{"formula": "YTa7O19", "sg": "P-6c2", "xc": "DFT (r2SCAN)", "remark": "signs depend on the cell's orientation", "e22 component of the piezoelectric stress tensor [C m⁻²]": 0.08}
{"formula": "cristobalite-type BAsO4", "sg": "I-4", "xc": "DFT (r2SCAN)", "remark": "signs depend on the cell's orientation", "e14 component of the piezoelectric stress tensor [C m⁻²]": 0.08, "e15 component of the piezoelectric stress tensor [C m⁻²]": 0.17, "e31 component of the piezoelectric stress tensor [C m⁻²]": 0.41, "e36 component of the piezoelectric stress tensor [C m⁻²]": 0.42}
{"formula": "WSeS", "sg": "P-6m2", "xc": "r²SCAN+rVV10 and r²SCAN", "remark": "signs depend on the cell's orientation", "e22 component of the piezoelectric stress tensor [C m⁻²]": 0.00}
{"formula": "kiddcreekite Cu6SnWS8", "xc": "DFT (r2SCAN)", "remark": "signs depend on the cell's orientation", "e14 component of the piezoelectric stress tensor [C m⁻²]": 0.04}
{"formula": "LaBi3Ti3O12", "sg": "Pc", "xc": "DFT (r2SCAN)", "remark": "signs depend on the cell's orientation", "e31 component of the piezoelectric stress tensor [C m⁻²]": 2.48, "e32 component of the piezoelectric stress tensor [C m⁻²]": 3.44, "e33 component of the piezoelectric stress tensor [C m⁻²]": 4.73, "e35 component of the piezoelectric stress tensor [C m⁻²]": -0.54}
{"formula": "TaMnFeGe", "sg": "F-43m", "xc": "DFT (r2SCAN)", "remark": "signs depend on the cell's orientation", "e14 component of the piezoelectric stress tensor [C m⁻²]": -0.18}
{"formula": "AgZn2InS4", "sg": "I-42m", "xc": "DFT (r2SCAN)", "remark": "signs depend on the cell's orientation", "e14 component of the piezoelectric stress tensor [C m⁻²]": -0.21, "e36 component of the piezoelectric stress tensor [C m⁻²]": -0.17}
{"formula": "ordered Mg0.5Zn0.5O", "sg": "P3m1", "xc": "DFT (r2SCAN)", "remark": "signs depend on the cell's orientation", "e15 component of the piezoelectric stress tensor [C m⁻²]": 0.44, "e22 component of the piezoelectric stress tensor [C m⁻²]": -0.01, "e31 component of the piezoelectric stress tensor [C m⁻²]": 0.61, "e33 component of the piezoelectric stress tensor [C m⁻²]": -1.51}
{"formula": "ZnBeS2", "sg": "Cm", "xc": "DFT (r2SCAN)", "remark": "signs depend on the cell's orientation", "e11 component of the piezoelectric stress tensor [C m⁻²]": 0.02, "e12 component of the piezoelectric stress tensor [C m⁻²]": 0.01, "e13 component of the piezoelectric stress tensor [C m⁻²]": 0.01, "e15 component of the piezoelectric stress tensor [C m⁻²]": 0.00, "e24 component of the piezoelectric stress tensor [C m⁻²]": 0.04, "e26 component of the piezoelectric stress tensor [C m⁻²]": 0.04}
{"formula": "Zr7O11N2", "sg": "P1", "xc": "DFT (r2SCAN)", "remark": "signs depend on the cell's orientation", "e31 component of the piezoelectric stress tensor [C m⁻²]": 0.21, "e32 component of the piezoelectric stress tensor [C m⁻²]": 0.88, "e33 component of the piezoelectric stress tensor [C m⁻²]": 0.91, "e34 component of the piezoelectric stress tensor [C m⁻²]": -0.06, "e35 component of the piezoelectric stress tensor [C m⁻²]": -0.89, "e36 component of the piezoelectric stress tensor [C m⁻²]": 0.00}
{"formula": "BaCaAuBi", "sg": "F-43m", "xc": "r²SCAN+rVV10 and r²SCAN", "remark": "signs depend on the cell's orientation", "e14 component of the piezoelectric stress tensor [C m⁻²]": 0.34}
{"formula": "Ag2SiP2", "sg": "I-42d", "xc": "DFT (r2SCAN)", "remark": "signs depend on the cell's orientation", "e14 component of the piezoelectric stress tensor [C m⁻²]": -0.07, "e36 component of the piezoelectric stress tensor [C m⁻²]": -0.27}
{"formula": "CuGaSeS", "sg": "Cc", "xc": "DFT (r2SCAN)", "remark": "signs depend on the cell's orientation", "e11 component of the piezoelectric stress tensor [C m⁻²]": -0.12, "e12 component of the piezoelectric stress tensor [C m⁻²]": -0.04, "e13 component of the piezoelectric stress tensor [C m⁻²]": -0.05, "e15 component of the piezoelectric stress tensor [C m⁻²]": -0.03, "e24 component of the piezoelectric stress tensor [C m⁻²]": 0.03, "e26 component of the piezoelectric stress tensor [C m⁻²]": 0.02}
{"formula": "Ag2BeGeSe4", "sg": "I-4", "xc": "DFT (r2SCAN)", "remark": "signs depend on the cell's orientation", "e14 component of the piezoelectric stress tensor [C m⁻²]": 0.32, "e15 component of the piezoelectric stress tensor [C m⁻²]": 0.00, "e31 component of the piezoelectric stress tensor [C m⁻²]": 0.00, "e36 component of the piezoelectric stress tensor [C m⁻²]": -0.03}
{"formula": "InGaSe3", "sg": "Cmc21", "xc": "r²SCAN+rVV10 and r²SCAN", "remark": "signs depend on the cell's orientation", "e15 component of the piezoelectric stress tensor [C m⁻²]": 0.11, "e24 component of the piezoelectric stress tensor [C m⁻²]": 0.05, "e31 component of the piezoelectric stress tensor [C m⁻²]": 0.01, "e32 component of the piezoelectric stress tensor [C m⁻²]": 0.01, "e33 component of the piezoelectric stress tensor [C m⁻²]": -0.18}
{"formula": "BaAl2O(BO3)2", "sg": "R32", "xc": "DFT (r2SCAN)", "remark": "signs depend on the cell's orientation", "e11 component of the piezoelectric stress tensor [C m⁻²]": -0.29, "e14 component of the piezoelectric stress tensor [C m⁻²]": 0.11}
{"formula": "ordered Mg0.5Zn0.5Te", "sg": "Pmc21", "xc": "r²SCAN+rVV10 and r²SCAN", "remark": "signs depend on the cell's orientation", "e15 component of the piezoelectric stress tensor [C m⁻²]": -0.08, "e24 component of the piezoelectric stress tensor [C m⁻²]": -0.07, "e31 component of the piezoelectric stress tensor [C m⁻²]": -0.07, "e32 component of the piezoelectric stress tensor [C m⁻²]": -0.08, "e33 component of the piezoelectric stress tensor [C m⁻²]": 0.08}
{"formula": "ScAlV2O6", "sg": "P1", "xc": "r²SCAN+U and HSE06", "remark": "signs depend on the cell's orientation", "e31 component of the piezoelectric stress tensor [C m⁻²]": 0.29, "e32 component of the piezoelectric stress tensor [C m⁻²]": 0.11, "e33 component of the piezoelectric stress tensor [C m⁻²]": -0.08, "e34 component of the piezoelectric stress tensor [C m⁻²]": -0.27, "e35 component of the piezoelectric stress tensor [C m⁻²]": -0.05, "e36 component of the piezoelectric stress tensor [C m⁻²]": -0.09}
{"formula": "Cu2TeS3", "sg": "Cc", "xc": "DFT (r2SCAN)", "remark": "signs depend on the cell's orientation", "e11 component of the piezoelectric stress tensor [C m⁻²]": -0.01, "e12 component of the piezoelectric stress tensor [C m⁻²]": 0.01, "e13 component of the piezoelectric stress tensor [C m⁻²]": -0.15, "e15 component of the piezoelectric stress tensor [C m⁻²]": 0.12, "e24 component of the piezoelectric stress tensor [C m⁻²]": 0.12, "e26 component of the piezoelectric stress tensor [C m⁻²]": 0.03}
{"formula": "Li3VO4·8H2O", "sg": "P1", "xc": "r²SCAN+rVV10 and r²SCAN", "remark": "signs depend on the cell's orientation", "e11 component of the piezoelectric stress tensor [C m⁻²]": 0.13, "e12 component of the piezoelectric stress tensor [C m⁻²]": 0.09, "e13 component of the piezoelectric stress tensor [C m⁻²]": 0.12, "e14 component of the piezoelectric stress tensor [C m⁻²]": -0.02, "e15 component of the piezoelectric stress tensor [C m⁻²]": -0.10, "e16 component of the piezoelectric stress tensor [C m⁻²]": -0.03}
{"formula": "hexagonal LiZnSb", "sg": "P63mc", "xc": "DFT (r2SCAN)", "remark": "signs depend on the cell's orientation", "e15 component of the piezoelectric stress tensor [C m⁻²]": -0.06, "e31 component of the piezoelectric stress tensor [C m⁻²]": -0.36, "e33 component of the piezoelectric stress tensor [C m⁻²]": 0.42}
{"formula": "CrVAsO6", "sg": "P42nm", "xc": "r²SCAN+U and HSE06", "remark": "signs depend on the cell's orientation", "e15 component of the piezoelectric stress tensor [C m⁻²]": -0.49, "e31 component of the piezoelectric stress tensor [C m⁻²]": -0.19, "e33 component of the piezoelectric stress tensor [C m⁻²]": 0.41}
{"formula": "MgZn2S3", "sg": "Cmc21", "xc": "DFT (r2SCAN)", "remark": "signs depend on the cell's orientation", "e15 component of the piezoelectric stress tensor [C m⁻²]": 0.15, "e24 component of the piezoelectric stress tensor [C m⁻²]": 0.14, "e31 component of the piezoelectric stress tensor [C m⁻²]": 0.19, "e32 component of the piezoelectric stress tensor [C m⁻²]": 0.20, "e33 component of the piezoelectric stress tensor [C m⁻²]": -0.35}
{"formula": "MoOF", "sg": "P3m1", "xc": "r²SCAN+U+rVV10 and HSE06", "remark": "signs depend on the cell's orientation", "e15 component of the piezoelectric stress tensor [C m⁻²]": 0.13, "e22 component of the piezoelectric stress tensor [C m⁻²]": -0.13, "e31 component of the piezoelectric stress tensor [C m⁻²]": 0.16, "e33 component of the piezoelectric stress tensor [C m⁻²]": 0.24}
{"formula": "HgSO4", "sg": "Pmn21", "xc": "DFT (r2SCAN)", "remark": "signs depend on the cell's orientation", "e15 component of the piezoelectric stress tensor [C m⁻²]": -0.45, "e24 component of the piezoelectric stress tensor [C m⁻²]": -0.09, "e31 component of the piezoelectric stress tensor [C m⁻²]": -0.46, "e32 component of the piezoelectric stress tensor [C m⁻²]": -0.02, "e33 component of the piezoelectric stress tensor [C m⁻²]": 0.46}
{"formula": "PtTiO4", "sg": "I41md", "xc": "DFT (r2SCAN)", "remark": "signs depend on the cell's orientation", "e15 component of the piezoelectric stress tensor [C m⁻²]": 0.29, "e31 component of the piezoelectric stress tensor [C m⁻²]": -0.14, "e33 component of the piezoelectric stress tensor [C m⁻²]": -0.49}
{"formula": "ordered Ga0.125Al0.875N", "sg": "Cm", "xc": "DFT (r2SCAN)", "remark": "signs depend on the cell's orientation", "e31 component of the piezoelectric stress tensor [C m⁻²]": 0.00, "e32 component of the piezoelectric stress tensor [C m⁻²]": 0.01, "e33 component of the piezoelectric stress tensor [C m⁻²]": -0.01, "e35 component of the piezoelectric stress tensor [C m⁻²]": 0.31}
{"formula": "NaVO2F2", "sg": "P21", "xc": "DFT (r2SCAN)", "remark": "signs depend on the cell's orientation", "e14 component of the piezoelectric stress tensor [C m⁻²]": 0.00, "e16 component of the piezoelectric stress tensor [C m⁻²]": 0.00, "e21 component of the piezoelectric stress tensor [C m⁻²]": -0.05, "e22 component of the piezoelectric stress tensor [C m⁻²]": 2.97, "e23 component of the piezoelectric stress tensor [C m⁻²]": 0.37, "e25 component of the piezoelectric stress tensor [C m⁻²]": 0.05}
{"formula": "ordered SnSe0.5S0.5", "sg": "Pmc21", "xc": "r²SCAN+rVV10 and r²SCAN", "remark": "signs depend on the cell's orientation", "e15 component of the piezoelectric stress tensor [C m⁻²]": -0.07, "e24 component of the piezoelectric stress tensor [C m⁻²]": 0.06, "e31 component of the piezoelectric stress tensor [C m⁻²]": 0.06, "e32 component of the piezoelectric stress tensor [C m⁻²]": 0.12, "e33 component of the piezoelectric stress tensor [C m⁻²]": -0.68}
{"formula": "half-Heusler TiPdSn", "xc": "DFT (r2SCAN)", "remark": "signs depend on the cell's orientation", "e14 component of the piezoelectric stress tensor [C m⁻²]": -0.27}
{"formula": "ordered Hf0.25Zr0.75O2", "sg": "P1", "xc": "DFT (r2SCAN)", "remark": "signs depend on the cell's orientation", "e31 component of the piezoelectric stress tensor [C m⁻²]": -0.03, "e32 component of the piezoelectric stress tensor [C m⁻²]": -0.07, "e33 component of the piezoelectric stress tensor [C m⁻²]": -0.04, "e34 component of the piezoelectric stress tensor [C m⁻²]": 0.30, "e35 component of the piezoelectric stress tensor [C m⁻²]": 0.01, "e36 component of the piezoelectric stress tensor [C m⁻²]": 0.02}
{"formula": "SrLaFeSnO6", "sg": "Pc", "xc": "r²SCAN+U and HSE06", "remark": "signs depend on the cell's orientation", "e31 component of the piezoelectric stress tensor [C m⁻²]": -0.05, "e32 component of the piezoelectric stress tensor [C m⁻²]": 0.07, "e33 component of the piezoelectric stress tensor [C m⁻²]": 0.07, "e35 component of the piezoelectric stress tensor [C m⁻²]": -0.07}